| crystal | symmetry | functional | result |
|---|---|---|---|
| intermetallic Nb₂W₃ | Fmmm | GGA-PBEsol | density of states within about 0.2 eV of the Fermi level 0.513 states/eV per atom |
| wurtzite SnC | P63mc | revPBE | computed smallest direct gap 0.821 eV |